Task: estimate the r2SCAN+rVV10 result for Ag2Br6Cs3 (I4/mmm).
Answer: electronic DOS at the Fermi energy 0.14 per eV per atom

Q: What does r²SCAN give for Ge4Hf2Ni4Sc (Immm)?
A: The ⟨q_Bader⟩(Sc) is 1.54 e, the ⟨q_Bader⟩(Hf) is 1.67 e, the ⟨q_Bader⟩(Ni) is -0.44 e and the ⟨q_Bader⟩(Ge) is -0.78 e.

Q: What does r²SCAN give for Ge3La6N2 (I4/mmm)?
A: The La 5d partial density of states at the Fermi level per eV per La atom is 0.14, the La 4f partial density of states at the Fermi level per eV per La atom is 0.040, the Ge 4s partial density of states at the Fermi level per eV per Ge atom is 0.004, the Ge 4p partial density of states at the Fermi level per eV per Ge atom is 0.30 and the N 2p partial density of states at the Fermi level per eV per N atom is 0.032.

Task: estimate the r2SCAN+rVV10 result for C19H15N3O3 (P-1).
Answer: E_f -0.05 eV per atom